Computed values

- ZrCrN2 in P4/mmm, +2.25% biaxial strain in the (001) plane, other dimensions held: PBE density of states within about 0.2 eV of the Fermi level 0.397 states/eV per atom, mean Fermi velocity 5.131 10⁵ m/s, spin polarisation near the Fermi level 36.47 %, largest spin moment on one atom 2.924 μB, energy relative to the unstrained cell 17.10 meV/atom, mean in-plane stress, positive in tension 10.54 GPa
- Ge4Pb3Si in P3m1, uniaxial [1-100] strain of +1.5%: PBEsol density of states within about 0.2 eV of the Fermi level 0.155 states/eV per atom, energy relative to the unstrained cell 1.266 meV/atom, uniaxial stress, positive in tension 0.948 GPa
- AlMnPtSn in F-43m: r2SCAN density of states within about 0.2 eV of the Fermi level 0.326 states/eV per atom, mean Fermi velocity 5.592 10⁵ m/s, spin polarisation near the Fermi level 63.73 %, largest spin moment on one atom 3.981 μB
- chromium monoboride (CrB) in Pnma: LDA density of states within about 0.2 eV of the Fermi level 0.800 states/eV per atom
- As5Ta3 in Pmmm, at a pressure of 12 GPa: r2SCAN density of states within about 0.2 eV of the Fermi level 0.489 states/eV per atom
- Pt3S2Se4 in R3, +2% equibiaxial strain in (0001): PBE (remark: doubtful) density of states within about 0.2 eV of the Fermi level 0.184 states/eV per atom
- GaBAsSb in P3m1: LDA density of states within about 0.2 eV of the Fermi level 0.401 states/eV per atom, mean Fermi velocity 8.431 10⁵ m/s
- Ge3PdPt3Si in Pm: PBEsol density of states within about 0.2 eV of the Fermi level 0.269 states/eV per atom
- cobalt monoselenide (CoSe) in P63/mmc: r2SCAN density of states within about 0.2 eV of the Fermi level 0.806 states/eV per atom
- V4NbC5 in I4/mmm: LDA density of states within about 0.2 eV of the Fermi level 0.562 states/eV per atom
- NiPtSi2 in Pmn21, ε = +1% along [010], all other strain components zero: AM05 density of states within about 0.2 eV of the Fermi level 0.263 states/eV per atom
- PtSTe in P3m1: LDA density of states within about 0.2 eV of the Fermi level 0.416 states/eV per atom